Simulation summary

hybrid DFT (HSE06) predicts that TiNb$_2$Ga (P4/mmm, No. 123) (remark: doubtful) has a mean Fermi speed of 2.911 10⁵ m/s.
rVV10 gives HfTiSSe$_3$ (P3m1, No. 156) (at 1.5 GPa) a volume of 23 Å^3/atom.
DFT (PBEsol) gives InGaAs2 (P4/nmm) (remark: doubtful) an electronic DOS in a window of about ±0.4 eV centered on the Fermi energy of 0.356 states/eV per atom.
DFT (PBEsol) gives Ni$_3$Zn$_3$Ga (R$\bar{3}$m, No. 166) a formation energy from the elements of -0.3 eV atom⁻¹.
DFT (PBEsol) gives AlNiP (I4/mmm, No. 139) a minimum optical phonon frequency ω$_{min}$ at the Γ point (imaginary modes negative) of 82.00 cm^-1.
r²SCAN+rVV10 predicts that Ca$_3$Zn$_5$O$_8$ (P3m1, No. 156) has a volume of 14 Å^3/atom.
MACE-MPA-0 (machine-learned potential) predicts that Nb$_4$Ir$_4$Ga$_2$BiSb (I$\bar{4}$, No. 82) has a compression modulus of 159 GPa.
hybrid DFT (HSE06) predicts that LaPtBiO6 (P312) has a volume of 14 Å^3/atom.